compound  method  Hirshfeld charge on the Pt in the first product [e]  Si-F distance (new bond in the second product) [Å]  Si-F Mayer bond order (new bond in the second product)  Hirshfeld charge on the Si in the second product [e]
formation of PtF₅ and SiCl₃F from PtF₆ and SiCl₃ via gas-phase abstraction  ωB97X-D3(BJ)  1.01  1.58  1.18  0.42